Task: estimate the r2SCAN result for neutral oxygen in an interstitial position in trigonal Rb$_2$LiAlH$_6$ [P$\bar{3}$m1, no. 164] (pure-element reservoirs, 60-atom supercell).
Answer: defect formation energy -3.8 eV

Q: What does SCAN+rVV10 give for neutral oxygen in an interstitial position in cubic Ba$_4$SrB$_3$N$_6$ [Im$\bar{3}$m, no. 229] (pure-element reservoirs, 28-atom supercell) (remark: doubtful: it includes the strain energy of another functional's geometry)?
A: The defect formation energy is -5.9 eV.

Task: estimate the HSE06 result for a neutral arsenic antisite on the copper site in hexagonal Sr$_2$PdCuAs$_2$ [P$\bar{6}$m2, no. 187] (pure-element reservoirs, 24-atom supercell) (remark: doubtful: it includes the strain energy of another functional's geometry).
Answer: defect formation energy 0.5 eV

Q: What does PET-OMAD-S (machine-learned potential) give for a neutral Y interstitial in Y8GaAl2 [P-1] (33-atom cell, from the pure elements)?
A: The defect formation energy is 1.6 eV.

Task: estimate the PET-OMat-S (machine-learned potential) result for a neutral Si vacancy (site 3 of 3) in La2Pd3InSi4 [P-4m2] (30-atom cell, from the pure elements).
Answer: defect formation energy 1.1 eV

Task: estimate the r2SCAN result for a neutral rubidium vacancy in cubic rubidium hydride [Pm$\bar{3}$m, no. 221] (Rb-rich environment, 32 atoms per supercell).
Answer: defect formation energy 2.3 eV

Task: estimate the PBEsol result for a neutral scandium antisite on the gallium site in orthorhombic Sc$_5$Ga$_2$Si [Fmmm, no. 69] (pure-element reservoirs, 32-atom supercell) (remark: doubtful: it relaxed to a cell whose proportions differ from the given one's by over 8%).
Answer: defect formation energy 2.7 eV

Q: What does r2SCAN give for a neutral manganese antisite on the rhodium site (8-fold site) in tetragonal Ti$_2$MnRh$_2$CuGa$_2$ [P$\bar{4}$m2, no. 115] (pure-element reservoirs, 32-atom supercell)?
A: The defect formation energy is 1.6 eV.

Task: estimate the PET-OMat-S (machine-learned potential) result for a neutral Ga-on-Au antisite (site 1 of 3) in Sr2Au4Ga3Al [P-4m2] (30-atom cell, from the pure elements).
Answer: defect formation energy 0.2 eV

Task: estimate the PET-OMAD-S (machine-learned potential) result for a neutral aluminum antisite on the gallium site (site 4 of 4) in rhombohedral Ga$_4$AlAs$_4$Sb [R3m, no. 160] (pure-element reservoirs, 30-atom supercell).
Answer: defect formation energy -0.2 eV

Task: estimate the r2SCAN result for a neutral Al interstitial in In3Al3PAs5 [R3] (24-atom cell, from the pure elements).
Answer: defect formation energy 2.9 eV

Q: What does PBEsol give for a neutral aluminum vacancy (next to 6 Al, 7 Cu and 1 Ti) in monoclinic TiCu$_7$Al$_5$ [C2, no. 5] (pure-element reservoirs, 26-atom supercell)?
A: The defect formation energy is 2.2 eV.

Q: What does r2SCAN+SOC give for a neutral In-on-Pd antisite (14-fold site) in CaPd4In2Sn [R-3m] (32-atom cell, from the pure elements) (remark: doubtful: it includes the strain energy of another functional's geometry)?
A: The defect formation energy is 1.8 eV.

Task: estimate the r2SCAN+SOC result for a neutral yttrium vacancy (site 1 of 2) in orthorhombic Y$_3$MoC$_3$ [Cmcm, no. 63] (pure-element reservoirs, 28-atom supercell) (remark: doubtful: it includes the strain energy of another functional's geometry).
Answer: defect formation energy 4.3 eV

Task: estimate the r2SCAN+D3(BJ)-ATM+SOC result for a neutral zinc vacancy (site 4 of 4) in monoclinic HgZn$_2$Te$_3$ [Pm, no. 6] (pure-element reservoirs, 24-atom supercell).
Answer: defect formation energy 2.1 eV

Task: estimate the r2SCAN+rVV10 result for a neutral O interstitial in Ba3Rh2BiO9 [P-3m1] (30-atom cell, from the pure elements).
Answer: defect formation energy 1.1 eV

Task: estimate the MACE-MPA-0 (machine-learned potential) result for a neutral phosphorus vacancy (6-fold site) in hexagonal ScNi$_6$P$_4$ [P$\bar{6}$m2, no. 187] (pure-element reservoirs, 33-atom supercell).
Answer: defect formation energy 1.4 eV

Task: estimate the PBEsol result for a neutral gold antisite on the bismuth site in rhombohedral Pd$_3$AuBi$_2$Sb$_6$ [R$\bar{3}$, no. 148] (pure-element reservoirs, 48-atom supercell).
Answer: defect formation energy 0.8 eV

Q: What does SevenNet-l3i5 (machine-learned potential) give for a neutral aluminum antisite on the indium site in cubic ordered Zr$_3$In$_{0.5}$Al$_{0.5}$ [Pm$\bar{3}$, no. 200] (pure-element reservoirs, 32-atom supercell)?
A: The defect formation energy is -0.3 eV.

Task: estimate the r2SCAN+D3(BJ) result for a neutral magnesium antisite on the calcium site in tetragonal Ca$_2$MgZn$_4$Ge$_3$ [P$\bar{4}$m2, no. 115] (pure-element reservoirs, 30-atom supercell) (remark: doubtful: it includes the strain energy of another functional's geometry).
Answer: defect formation energy 2.1 eV

Q: What does SevenNet-l3i5+D3(BJ) (machine-learned potential) give for neutral hydrogen in an interstitial position in trigonal In$_2$NP [P3m1, no. 156] (pure-element reservoirs, 32-atom supercell)?
A: The defect formation energy is -0.4 eV.

Task: estimate the LDA result for the neutral silver self-interstitial in cubic Ag$_7$Sn [Fm$\bar{3}$m, no. 225] (Sn-rich environment, 32 atoms per supercell) (remark: doubtful: it includes the strain energy of another functional's geometry).
Answer: defect formation energy 2.2 eV

Task: estimate the SG4 result for a neutral Mg vacancy in Mg2STe [I-42d] (32-atom cell, from the pure elements).
Answer: defect formation energy 3.8 eV

Q: What does SevenNet-l3i5+D3(BJ) (machine-learned potential) give for a neutral iodine vacancy in matlockite-type BaFI [P4/nmm, no. 129] (pure-element reservoirs, 24-atom supercell)?
A: The defect formation energy is 2.4 eV.

Task: estimate the MACE-MPA-0 (machine-learned potential) result for the neutral sulfur self-interstitial in trigonal PtTiNb$_2$S$_8$ [P3m1, no. 156] (pure-element reservoirs, 36-atom supercell) (remark: doubtful: it includes the strain energy of another functional's geometry).
Answer: defect formation energy 1.9 eV

Q: What does SevenNet-l3i5 (machine-learned potential) give for a neutral nitrogen vacancy in tetragonal Sc$_2$TiZnN [P4/mmm, no. 123] (pure-element reservoirs, 30-atom supercell)?
A: The defect formation energy is 3.7 eV.

Task: estimate the r2SCAN result for a neutral Sn-on-Rh antisite in RhPtPdSn [Pmmm] (32-atom cell, from the pure elements).
Answer: defect formation energy 0.1 eV

Task: estimate the r2SCAN result for a neutral O interstitial in Ba4Ni [Fdd2] (30-atom cell, Ni-rich).
Answer: defect formation energy -4.3 eV

Task: estimate the GAM result for a neutral nickel vacancy in hexagonal caesium nickel bromide [P6$_3$/mmc, no. 194] (pure-element reservoirs, 30-atom supercell) (remark: doubtful: it includes the strain energy of another functional's geometry).
Answer: defect formation energy 1.5 eV

Task: estimate the PET-MAD-S 1.6 (machine-learned potential) result for a neutral Nb-on-Zr antisite (site 1 of 2) in Zr3Nb2N5 [C2/m] (30-atom cell, from the pure elements).
Answer: defect formation energy 1.7 eV

Q: What does BEEF-vdW give for a neutral iridium vacancy in rhombohedral Ca$_2$Ir$_3$Si [R$\bar{3}$m, no. 166] (pure-element reservoirs, 24-atom supercell)?
A: The defect formation energy is 1.4 eV.

Q: What does LDA give for a neutral germanium vacancy (site 2 of 4) in tetragonal ordered Sn$_{0.5}$Ge$_{3.5}$C [I$\bar{4}$m2, no. 119] (pure-element reservoirs, 50-atom supercell) (remark: doubtful: it includes the strain energy of another functional's geometry)?
A: The defect formation energy is 0.9 eV.